Calculated properties

MnHCl3 (P-1, No. 2) by r2SCAN+U+rVV10 -> E_f -1.19 eV atom⁻¹